DFT results

TaNiSi [No. 216] was studied in optB88-vdW, where its elastic constant C44 equals 70.33 GPa, its Poisson's ratio (Hill average) equals 0.338, its longitudinal speed of sound in a polycrystal equals 5.314 km/s, its transverse speed of sound in a polycrystal equals 2.631 km/s and its elastic Debye temperature equals 355.0 K.